Calculations on the elementary step CH2CH(CH2)O* + O* → CH2CH(CH)O* + OH* on Ir(211) with rev-vdW-DF2 (remark: not checked against measurements) yield a ΔE of reaction with adsorbates at infinite separation of -0.13 eV.

Calculations on the gas-phase reaction S(OiPr)2 → S(OiPr) + OiPr with a collision-limit estimate on ωB97M(2)//PBE0-D3(BJ) (remark: not checked against measurements) yield a maximum possible log10 k∞ at 200 °C, k∞ in s⁻¹ of -10.0, a maximum possible log10 k∞ at 300 °C, k∞ in s⁻¹ of -4.6 and a maximum possible log10 k∞ at 400 °C, k∞ in s⁻¹ of -0.9.

Calculations on MoO2Cl2 adsorbed on a full inhibitor layer of aniline (bound by aniline → aniline*; 0.9 per nm²) on fluorine-functionalized amorphous Al2O3 at a coverage of 7.2 F/nm² (1.11 nm² periodic slab model) with HSE06-D3(BJ)//r²SCAN+rVV10 (remark: not checked against measurements; includes a rearrangement of the surface; one patch of a glass that a learned potential made; the slab has a lower form) yield an adsorption energy for molecular (undissociated) adsorption, negative if favorable of -1.09 eV.

With a collision-limit estimate on ωB97M-V//PBE0-D3(BJ), we obtain for the gas-phase reaction Ti(NMe2)2(OiPr)2 → Ti(NMe2)(OiPr)2 + NMe2 (remark: not checked against measurements; unsure, as CCSD(T) disagrees) a maximum possible log10 k∞ at 200 °C, k∞ in s⁻¹ of -11.8, a maximum possible log10 k∞ at 300 °C, k∞ in s⁻¹ of -6.2 and a maximum possible log10 k∞ at 400 °C, k∞ in s⁻¹ of -2.3.

Calculations on a freestanding (111) thin film (t = 1.1 nm) of Rh (Fm-3m) (thickness: 5 atomic layers, adsorbate: H (ordered, top side only), coverage: 8 atoms/nm²) with DFT (r2SCAN) (remark: this method missed its lab check on elements' work functions; magnetic here, unlike the bulk, perhaps spuriously) yield a work function Φ averaged over both faces of 5.21 eV.

Calculations on the reaction Hf(NO3)4 → HfN4O12* (with its ring open) at a full inhibitor layer of aniline (bound by aniline → C6H6N* + ½ H2; 5.4 per nm²) on bare Cu(111) (1.48 nm² cell) with r²SCAN+rVV10 (remark: not checked against measurements; a surface atom is drawn up, over an unknown barrier) yield a final-state energy with products adsorbed, relative to reactants at infinite separation of 0.05 eV.

Calculations on CH4 on trimethylsilylated α-cristobalite SiO2(101) (2.4 OSiMe3 and 2.4 OH per nm²) (molecularly adsorbed at 0.61 per nm²) with rev-vdW-DF2//r²SCAN+rVV10 (remark: not checked against measurements; one of several forms of this termination) yield an adsorption energy, negative when adsorption is favourable of -0.19 eV.

With r²SCAN + Boltzmann transport with a constant mean free path, we obtain for CaCu2Sn2 (C2/m) (relaxed using the r2SCAN functional, b the shortest axis and a the longest) (remark: this method missed its lab check) an apparent carrier concentration from the magnitude of the mean Hall coefficient at 295 K of 2.71 ×10²² cm⁻³ and a μH(295 K) per nm of mean free path of 1.54 cm2/V·s.